{"formula": "GeIn2N4Zn", "sg": "Pm", "xc": "DFT-LDA", "remark": "doubtful: it includes the strain energy of another functional's geometry", "formation energy [eV/atom]": -0.36}